First-principles data

1. amorphous oxide of Ga and Zn in the atomic ratio 1:1, O atom (bonded to 2 Ga and 2 Zn; 2.80 Å from the defect) at an O vacancy holding one H (charge -1; as H on metal; the missing O was bonded to 2 Ga and 2 Zn; nearest metals Ga at 1.7 Å, Zn at 2.1 Å, Ga at 2.3 Å, Zn at 2.4 Å and Zn at 2.8 Å): LAK on r²SCAN geometries (remark: such values missed their lab check; a learned potential made the glass; it may ionize in a larger cell; metals trap two of the electrons) C_Q (e²qQ/h) of ¹⁷O 3.05 MHz
2. a-In–Ga–Zn–O with cation ratio In:Ga:Zn = 2:3:1, O atom (neighbours Ga at 1.81 Å (which has 4 O), Ga at 1.86 Å (4 O); 3.0 Å from the defect) at interstitial H (charge -1; as H on metal; nearest metals In at 1.8 Å, Zn at 1.9 Å, Ga at 2.3 Å, In at 2.6 Å and In at 3.5 Å): r2SCAN (remark: such values missed their lab check; a learned potential made the glass; usually not the lowest form at this charge; includes a lasting rearrangement of the glass) C_Q (e²qQ/h) of ¹⁷O -4.24 MHz, quadrupolar asymmetry parameter ηQ 0.82
3. amorphous In-Ga-Zn oxide (In:Ga:Zn = 4:1:1), O atom (bonded to 3 In and 1 Ga; 3.92 Å from the defect) at an O vacancy (charge +2; the missing O was bonded to 2 In and 1 Zn; nearest metals Zn at 1.9 Å, In at 1.9 Å, In at 2.3 Å, In at 3.1 Å and In at 3.2 Å): HSE06 on r²SCAN geometries (remark: such values missed their lab check; a learned potential made the glass) C_Q (e²qQ/h) of ¹⁷O 1.80 MHz
4. amorphous In-Ga-Zn oxide (In:Ga:Zn = 1:4:1), O atom (bonded to 3 Ga at 1.87 to 1.99 Å), defect-free, quenched sample 3: LAK on r²SCAN geometries (remark: such values missed their lab check; a learned potential made the glass) C_Q (e²qQ/h) of ¹⁷O 5.77 MHz
5. a-In–Ga–Zn–O with cation ratio In:Ga:Zn = 1:3:2, O atom (bonded to 2 Ga and 1 Zn; 3.91 Å from the defect) at an O vacancy with one H 3.9 Å away (charge -1; as H on metal; the missing O was bonded to 1 Ga and 3 Zn; the metals nearest to the vacant site are Ga at 1.6 Å, Zn at 1.6 Å, Ga at 2.0 Å, Ga at 3.2 Å and Ga at 3.3 Å): r2SCAN (remark: such values missed their lab check; a learned potential made the glass; it may ionize in a larger cell; metals trap two of the electrons, and in HSE06 such forms are almost never as stable as charge +1) C_Q (e²qQ/h) of ¹⁷O 5.95 MHz, quadrupolar asymmetry parameter ηQ 0.81
6. a-In–Ga–Zn–O with cation ratio In:Ga:Zn = 3:2:1, O atom (of a hydroxyl; neighbours Ga at 2.07 Å (which has 4 O), In at 2.20 Å (6 O), In at 2.26 Å (7 O); H at 0.979 Å; 0.98 Å from the defect) at interstitial H (charge -1; as a hydroxyl; nearest metals Ga at 2.6 Å, Ga at 2.6 Å, In at 2.6 Å, Ga at 2.6 Å and In at 2.7 Å): LAK on r²SCAN geometries (remark: such values missed their lab check; a learned potential made the glass; it may ionize in a larger cell; metals trap two of the electrons, and in HSE06 such forms are almost never as stable as charge +1) C_Q (e²qQ/h) of ¹⁷O -6.10 MHz, quadrupolar asymmetry parameter ηQ 0.50
7. amorphous In-Ga-Zn oxide (In:Ga:Zn = 2:1:3), O atom (bonded to 2 In, 1 Ga and 1 Zn; to 1 In, 1 Ga and 1 Zn without the defect; 3.43 Å from the defect) at an O vacancy (charge +2; the missing O was bonded to 2 Ga and 2 Zn; nearest metals Ga at 2.1 Å, Zn at 2.2 Å, Zn at 2.4 Å, Ga at 2.4 Å and Zn at 3.2 Å): LAK on r²SCAN geometries (remark: such values missed their lab check; a learned potential made the glass) C_Q (e²qQ/h) of ¹⁷O 3.24 MHz
8. amorphous In2O3, O atom (bonded to 3 In; 2.83 Å from the defect) at an O vacancy (charge 0; the missing O was bonded to 4 In; nearest metals In at 1.9 Å, In at 2.0 Å, In at 2.4 Å, In at 2.5 Å and In at 3.6 Å): LAK on r²SCAN geometries (remark: such values missed their lab check; a learned potential made the glass; it may ionize in a larger cell) C_Q (e²qQ/h) of ¹⁷O 4.85 MHz
9. amorphous oxide of In and Ga in the atomic ratio 1:2, O atom (bonded to 1 In and 2 Ga; 3.85 Å from the defect) at an O vacancy (charge +2; the missing O was bonded to 1 In and 2 Ga; nearest metals Ga at 2.1 Å, Ga at 2.2 Å, In at 2.9 Å, In at 3.3 Å and Ga at 3.4 Å): r2SCAN (remark: such values missed their lab check; a learned potential made the glass) C_Q (e²qQ/h) of ¹⁷O 5.59 MHz, quadrupolar asymmetry parameter ηQ 0.49
10. amorphous In-Ga oxide (In:Ga = 1:5), O atom (bonded to 3 Ga; 2.87 Å from the defect) at an O vacancy (charge 0; the missing O was bonded to 3 Ga; nearest metals Ga at 1.5 Å, Ga at 1.5 Å, Ga at 3.4 Å, Ga at 3.7 Å and Ga at 3.7 Å): HSE06 on r²SCAN geometries (remark: such values missed their lab check; a learned potential made the glass; includes a lasting rearrangement of the glass) C_Q (e²qQ/h) of ¹⁷O 5.05 MHz
11. amorphous Ga2O3, O atom (bonded to 3 Ga at 1.85 to 1.89 Å) (the lower in coupling of 2 such), defect-free, quenched sample 7: r²SCAN with semicore states (remark: such values missed their lab check; a learned potential made the glass) C_Q (e²qQ/h) of ¹⁷O 5.55 MHz
12. amorphous oxide of In and Zn in the atomic ratio 2:1, O atom (bonded to 2 In and 2 Zn; 3.45 Å from the defect) at interstitial H (charge +1; as a hydroxyl; nearest metals In at 2.7 Å, In at 2.8 Å, Zn at 2.8 Å, In at 2.9 Å and In at 3.1 Å): r2SCAN (remark: such values missed their lab check; a learned potential made the glass) C_Q (e²qQ/h) of ¹⁷O -1.08 MHz, quadrupolar asymmetry parameter ηQ 0.62
13. a-In–Ga–Zn–O with cation ratio In:Ga:Zn = 10:1:1, O atom (bonded to 2 In and 1 Ga; 2.94 Å from the defect) at interstitial H (charge -1; as a hydroxyl; nearest metals Ga at 2.7 Å, Zn at 2.7 Å, In at 2.8 Å, In at 3.0 Å and In at 3.2 Å): LAK on r²SCAN geometries (remark: such values missed their lab check; a learned potential made the glass; it may ionize in a larger cell; metals trap two of the electrons, and in HSE06 such forms are almost never as stable as charge +1; includes a lasting rearrangement of the glass) C_Q (e²qQ/h) of ¹⁷O 4.89 MHz
14. amorphous oxide of In and Ga in the atomic ratio 1:1, O atom (bonded to 2 In and 1 Ga; 2.39 Å from the defect) at an O vacancy holding one H (charge -1; as H on metal; the missing O was bonded to 3 In and 1 Ga; nearest metals Ga at 1.5 Å, In at 2.4 Å, In at 2.4 Å, In at 2.5 Å and Ga at 3.6 Å): LAK on r²SCAN geometries (remark: such values missed their lab check; a learned potential made the glass; it may ionize in a larger cell; metals trap two of the electrons, and in HSE06 such forms are almost never as stable as charge +1) C_Q (e²qQ/h) of ¹⁷O 5.08 MHz
15. amorphous oxide of Ga and Zn in the atomic ratio 5:1, O atom (bonded to 3 Ga; 3.75 Å from the defect) at an O vacancy holding two H (charge 0; as two H on metals; the missing O was bonded to 3 Ga; nearest metals Ga at 1.7 Å, Ga at 1.9 Å, Ga at 2.0 Å, Ga at 3.2 Å and Zn at 3.2 Å): HSE06 on r²SCAN geometries (remark: such values missed their lab check; a learned potential made the glass; includes a lasting rearrangement of the glass) C_Q (e²qQ/h) of ¹⁷O 5.22 MHz
16. amorphous oxide of Ga and Zn in the atomic ratio 2:1, O atom (bonded to 2 Ga and 2 Zn at 1.88 to 2.11 Å), defect-free quenched configuration #6: LAK on r²SCAN geometries (remark: such values missed their lab check; a learned potential made the glass) C_Q (e²qQ/h) of ¹⁷O 1.99 MHz
17. amorphous oxide of In and Zn in the atomic ratio 1:3, O atom (bonded to 1 In and 3 Zn at 1.96 to 2.18 Å), defect-free quenched configuration #7: LAK on r²SCAN geometries (remark: such values missed their lab check; a learned potential made the glass) C_Q (e²qQ/h) of ¹⁷O -2.11 MHz
18. amorphous oxide of In and Zn in the atomic ratio 1:5, O atom (bonded to 1 In and 2 Zn; 3.75 Å from the defect) at an O vacancy (charge +2; the missing O was bonded to 4 Zn; nearest metals Zn at 2.0 Å, Zn at 2.1 Å, Zn at 2.3 Å, Zn at 2.5 Å and Zn at 3.3 Å): HSE06 on r²SCAN geometries (remark: such values missed their lab check; a learned potential made the glass; includes a lasting rearrangement of the glass) C_Q (e²qQ/h) of ¹⁷O 4.43 MHz
19. amorphous Ga-Zn oxide (Ga:Zn = 1:2), O atom (bonded to 1 Ga and 3 Zn at 1.88 to 2.09 Å), defect-free, quenched sample 3: LAK on r²SCAN geometries (remark: such values missed their lab check; a learned potential made the glass) C_Q (e²qQ/h) of ¹⁷O -2.54 MHz
20. a-In–Ga–Zn–O with cation ratio In:Ga:Zn = 5:1:6, O atom (bonded to 1 In, 1 Ga and 2 Zn; to 1 Ga and 2 Zn without the defect; 2.94 Å from the defect) at interstitial H (charge -1; as H on metal; nearest metals Zn at 1.6 Å, In at 2.0 Å, Zn at 2.4 Å, Zn at 2.6 Å and Zn at 3.2 Å): r2SCAN (remark: such values missed their lab check; a learned potential made the glass; usually not the lowest form at this charge; includes a lasting rearrangement of the glass) C_Q (e²qQ/h) of ¹⁷O 2.23 MHz, quadrupolar asymmetry parameter ηQ 0.34
21. a-In–Ga–Zn–O with cation ratio In:Ga:Zn = 1:3:6, O atom (bonded to 2 In and 2 Zn; 2.77 Å from the defect) at an O vacancy holding one H (charge -1; as H on metal; the missing O was bonded to 3 In and 1 Zn; nearest metals In at 2.1 Å, Zn at 2.3 Å, In at 2.4 Å, In at 2.4 Å and In at 3.1 Å): HSE06 on r²SCAN geometries (remark: such values missed their lab check; a learned potential made the glass; it may ionize in a larger cell; metals trap two of the electrons, and in HSE06 such forms are almost never as stable as charge +1) C_Q (e²qQ/h) of ¹⁷O 2.55 MHz
22. a-In–Ga–Zn–O with cation ratio In:Ga:Zn = 1:2:1, O atom (bonded to 2 In and 1 Ga at 1.85 to 2.18 Å), defect-free quenched configuration #5: r²SCAN with semicore states (remark: such values missed their lab check; a learned potential made the glass) C_Q (e²qQ/h) of ¹⁷O 2.74 MHz
23. amorphous oxide of Ga and Zn in the atomic ratio 1:5, O atom (bonded to 1 Ga and 3 Zn at 1.89 to 2.09 Å), defect-free quenched configuration #4: LAK on r²SCAN geometries (remark: such values missed their lab check; a learned potential made the glass) C_Q (e²qQ/h) of ¹⁷O -0.83 MHz
24. a-In–Ga–Zn–O with cation ratio In:Ga:Zn = 3:1:1, O atom (bonded to 3 In and 1 Ga; 2.72 Å from the defect) at an O vacancy holding two H (charge 0; as two H on metals; the missing O was bonded to 4 In; nearest metals In at 2.1 Å, In at 2.2 Å, In at 2.4 Å, In at 2.6 Å and In at 3.8 Å): LAK on r²SCAN geometries (remark: such values missed their lab check; a learned potential made the glass; the structure isn't a minimum in HSE06) C_Q (e²qQ/h) of ¹⁷O 1.49 MHz
25. amorphous oxide of In and Zn in the atomic ratio 1:2, O atom (bonded to 2 In and 2 Zn at 1.96 to 2.24 Å), defect-free quenched configuration #5: LAK on r²SCAN geometries (remark: such values missed their lab check; a learned potential made the glass) C_Q (e²qQ/h) of ¹⁷O -1.62 MHz
26. a-InGaZnO₄ (low density, 5.53 g/cc), O atom (bonded to 1 In, 2 Ga and 1 Zn; 2.90 Å from the defect) at two interstitial H from a split H2 (charge 0; as one H on metal and a hydroxyl; the metals nearest to either H are Zn at 1.6 Å, Ga at 2.4 Å, Zn at 2.5 Å, Ga at 2.6 Å and Zn at 2.7 Å): LAK on r²SCAN geometries (remark: such values missed their lab check; a learned potential made the glass) C_Q (e²qQ/h) of ¹⁷O -2.43 MHz
27. amorphous In-Zn oxide (In:Zn = 5:1), O atom (bonded to 4 In; 3.83 Å from the defect) at interstitial H (charge +1; as a hydroxyl; nearest metals In at 2.6 Å, In at 2.6 Å, In at 2.6 Å, In at 2.8 Å and Zn at 2.8 Å): LAK on r²SCAN geometries (remark: such values missed their lab check; a learned potential made the glass; includes a lasting rearrangement of the glass) C_Q (e²qQ/h) of ¹⁷O 1.32 MHz
28. a-In–Ga–Zn–O with cation ratio In:Ga:Zn = 1:1:2, O atom (bonded to 2 In and 1 Zn; 3.92 Å from the defect) at interstitial H (charge -1; as a hydroxyl; nearest metals Zn at 2.5 Å, Zn at 2.5 Å, Zn at 2.7 Å, Ga at 2.8 Å and In at 3.1 Å): r2SCAN (remark: such values missed their lab check; a learned potential made the glass; it may ionize in a larger cell; metals trap two of the electrons, and in HSE06 such forms are almost never as stable as charge +1; includes a lasting rearrangement of the glass) C_Q (e²qQ/h) of ¹⁷O 3.77 MHz, quadrupolar asymmetry parameter ηQ 0.67